Calculated properties

Formula; Symmetry; Method; Remark; Formation energy [eV atom⁻¹]
tetragonal calcium silver silicide CaAgSi3; I4mm; N12; -; -0.18
tetragonal silver copper aluminum selenide AgCuAl2Se4; I-42m; r2SCAN; -; -0.71
rhombohedral In3Ga2P3Sb2; R3m; r2SCAN; -; -0.23
Pd3Au; Pmm2; MACE-MPA-0 (machine-learned potential); -; -0.02
rhombohedral magnesium zinc sulfide MgZn2S3; R3m; r2SCAN; -; -1.19
cubic Hg3Te2Cl2; I2_13; HSE06; -; -0.50
orthorhombic Rb2TeS2; Cmc2_1; MS2; doubtful: it includes the strain energy of another functional's geometry; -0.95
monoclinic PoTe3Se8; C2; HSE06+D3(BJ); -; -0.02
tetragonal rubidium magnesium silver telluride RbMgAgTe2; I-4m2; HSE06; doubtful: it includes the strain energy of another functional's geometry; -0.91
Sc4InAl3N8; R3m; LDA; doubtful: it includes the strain energy of another functional's geometry; -1.69
trigonal beryllium zinc selenide BeZn5Se6; P3m1; PBEsol; -; -0.67
orthorhombic Pt3Cd intermetallic; Cmmm; rev-vdW-DF2; -; -0.19
triclinic In2Ga2Al2Sb5As; P1; PBEsol; -; -0.13
monoclinic Hg2OS; Cm; MACE-MPA-0 (machine-learned potential); -; -0.22
TiTaIn2; P4/mmm; MACE-MPA-0 (machine-learned potential); -; 0.02
orthorhombic tin silicide Sn2Si3; Imm2; HSE06; -; 0.16
rhombohedral Zn6SeTe5; R3; MACE-MPA-0+D3(BJ) (machine-learned potential); -; -0.43
orthorhombic SnHfSi2O8; Cmmm; LDA; -; -2.90
cubic lanthanum palladium phosphide LaPdP; F-43m; HSE06; -; -1.22
monoclinic Ba2Sb2O7; C2/m; PBEsol; -; -1.94
Ti2HfNbC4; P4mm; PBEsol; -; -0.86
rhombohedral scandium tin arsenide Sc2SnAs; R-3m; LDA; doubtful: it includes the strain energy of another functional's geometry; -1.02
Y2Mn2FeCoGe4; C222; r²SCAN+rVV10; -; -0.58
rhombohedral Ge3Si5; R3m; r2SCAN; -; 0.01
In3GaAs3Sb; Pm; BEEF-vdW; -; -0.18
monoclinic MgZnHg4S5Se; Cm; PET-OMAD-S (machine-learned potential); -; -0.48
tetragonal Ag2CuIn intermetallic; P4/mmm; PBEsol; -; 0.01
cubic magnesium mercury selenide Mg3HgSe4; Pm-3m; r2SCAN; -; -1.09
tetragonal strontium calcium silver nitride SrCa2AgN; P4/mmm; r2SCAN; -; -0.56
trigonal Sn3S2Se4; P-3m1; optB88-vdW; doubtful: it includes the strain energy of another functional's geometry; -0.43
tetragonal KRbLiVTe4; I-4; PET-MAD-S 1.6+D3(BJ) (machine-learned potential); -; -0.83
orthorhombic titanium vanadium antimonide TiV2Sb; Ama2; r2SCAN; -; -0.30